DFT results

According to vdW-DF2, Al3 Ga1 N2 P2 (#156) (+1.5% biaxial strain in the (0001) plane) has a volume of 17 Å³/atom.
At the r2SCAN meta-GGA level, TaTiN (P4/nmm) shows a theoretical band gap of 0.0 eV.
At the HSE06 hybrid DFT level, Bi2In2S5O (P1) (-1.5% biaxial strain in the (010) plane) shows a theoretical band gap of 1.9 eV.
According to M06, Bi4 Ge1 Te7 (#164) (-3% biaxial strain in the (0001) plane, other dimensions held) has a theoretical smallest direct gap of 1.696 eV. Experiment gives unstrained Bi4 Ge1 Te7 (P-3m1) a band gap of 0.21 eV (electrical resistivity).
According to GGA-PBEsol, Cs1 I3 K2 (#164) has a highest zone-centre vibration of the computed cell of 123.4 cm⁻¹.
At the LDA (VWN) level, Sc6RuP2 (P-62m) shows a theoretical band gap of 0.0 eV.
According to r2SCAN meta-GGA, As1 Ba4 I1 Te2 (#139) (on the lattice of Ba4SbTe2I) has a mean distance to the nearest neighbour of 3.413 Å and a mean distance from the As site to its 6 nearest neighbours of 3.422 Å.
At the DFT-LDA level, Al3 Ti2 W1 (#65) shows a density of states within about 0.2 eV of the Fermi level of 0.651 states/eV per atom.